Q: What does r²SCAN give for CuTbS₂ in P2₁/c?
A: The closest Cu–S contact distance is 2.30 Å and the closest Tb–S contact distance is 2.77 Å.

Q: What does r²SCAN give for Mo₃Cs₂O₁₀ in C2/c?
A: The Cs 5p electron count per atom (filled states) is 6.0, the Cs 5p-band center vs. VBM (occupied states) is -5.45 eV, the Mo 4d electron count per atom (filled states) is 3.4, the Mo 4d-band center vs. VBM (occupied states) is -3.50 eV, the O 2p electron count per atom (filled states) is 4.7 and the O 2p-band center vs. VBM (occupied states) is -1.83 eV.

Task: estimate the r2SCAN shifted to the HSE06 gap result for Pr₂SiO₇C in P-1.
Answer: refractive index at 589 nm at 14° to the c axis 1.77, refractive index at 589 nm in a direction 29° from the b axis 1.84 and refractive index at 589 nm in a direction 42° from the a axis 1.86

Q: What does HSE06 give for NbSeS in R3m?
A: The calculated E_g^dir is 0.70 eV.

Task: estimate the r²SCAN result for Y2ZnSi2 in C2/m.
Answer: Y 4d electron count per atom (filled states) 2.3, centre of gravity of the occupied Y 4d states with respect to the Fermi energy -2.16 eV, Zn 3d electron count per atom (filled states) 9.9, centre of gravity of the occupied Zn 3d states with respect to the Fermi energy -7.85 eV, Si 3p electron count per atom (filled states) 3.2 and centre of gravity of the occupied Si 3p states with respect to the Fermi energy -3.02 eV

Q: What does r²SCAN give for AuLa₂ in Pnma?
A: The La 5d electron count per atom (filled states) is 2.3, the centre of gravity of the occupied La 5d states with respect to the Fermi energy is -1.52 eV, the La 4f electron count per atom (filled states) is 0.1, the centre of gravity of the occupied La 4f states with respect to the Fermi energy is -1.57 eV, the Au 5d electron count per atom (filled states) is 9.4 and the centre of gravity of the occupied Au 5d states with respect to the Fermi energy is -4.96 eV.

Task: estimate the r²SCAN result for Rb₂SeO₃ in P321.
Answer: V_zz at the Se nucleus -32.4 ×10²¹ V/m², Se-site field-gradient asymmetry parameter 0.00, V_zz at the O nucleus 13.4 ×10²¹ V/m², O-site field-gradient asymmetry parameter 0.09, unsigned quadrupole coupling constant (QCC) of O 8.30 MHz and highest O NQR frequency 2.48 MHz

Q: What does r²SCAN give for Al₆VZr in P4/mmm?
A: The 11 component of the elastic stiffness tensor in Voigt notation is 225 GPa, the 12 component of the elastic stiffness tensor in Voigt notation is 90.7 GPa, the 13 component of the elastic stiffness tensor in Voigt notation is 47.4 GPa, the 33 component of the elastic stiffness tensor in Voigt notation is 247 GPa, the 44 component of the elastic stiffness tensor in Voigt notation is 107 GPa and the 66 component of the elastic stiffness tensor in Voigt notation is 142 GPa.

Task: estimate the r²SCAN result for alpha-TiY₂O₅.
Answer: hydrostatic pressure coefficient of the energy gap 10.7 meV/GPa, calculated ∂E_g/∂(ln V) -1.57 eV, calculated direct band gap deformation potential ∂E_g,dir/∂ln V -1.45 eV and bulk modulus −V(∂P/∂V) 147 GPa

Task: estimate the r2SCAN+U result for VHfSrO₅ in C2/c.
Answer: Weiss temperature 3.5 K

Q: What does r²SCAN give for CdCa₄O₅ in I4/m?
A: The V_zz at the Ca nucleus is -0.08 ×10²¹ V/m², the Ca-site field-gradient asymmetry parameter is 0.25, the unsigned quadrupole coupling constant (QCC) of Ca is 0.079 MHz, the highest Ca NQR frequency is 0.017 MHz, the V_zz at the Cd nucleus is 0.70 ×10²¹ V/m² and the Cd-site field-gradient asymmetry parameter is 0.00.

Task: estimate the r²SCAN result for Pd₄MgSr₂Ge₃ in P-4m2.
Answer: E_f -0.7 eV/atom

Q: What does r²SCAN give for Ni3Sn-type Al₃La in P6₃/mmc?
A: The La 5d projected DOS at the Fermi level (states/eV per La atom) is 0.51, the La 4f projected DOS at the Fermi level (states/eV per La atom) is 0.068 and the Al 3p projected DOS at the Fermi level (states/eV per Al atom) is 0.22.

Q: What does r2SCAN+U give for PuLaCs₂O₆ in Fm-3m?
A: The magnetic moment per atom is 0.0 μB per atom.

Q: What does r2SCAN+rVV10 give for AgGdEuTe₃ in P2₁/m?
A: The V_zz at the Gd nucleus is -3.17 ×10²¹ V/m², the Gd-site field-gradient asymmetry parameter is 0.47, the unsigned quadrupole coupling constant (QCC) of Gd is 97.2 MHz and the highest Gd NQR frequency is 50.4 MHz.

Task: estimate the r²SCAN result for OsCrRbO₆ in P312.
Answer: closest Os–O contact distance 1.86 Å, closest Cr–O contact distance 1.92 Å and closest Rb–O contact distance 2.88 Å